Computed values

Calculations on rhombohedral Co8ScZr3 in R3m with r²SCAN yield a lattice parameter a of 4.825 Å and a lattice constant c of 23.64 Å.
With r²SCAN, we obtain for Ti6N2O in P-31m a lattice parameter a of 5.167 Å, a lattice constant c of 4.768 Å, a density ρ of 4.989 g cm⁻³, an average nearest-neighbor distance of 2.097 Å and a shortest interatomic distance of 2.094 Å.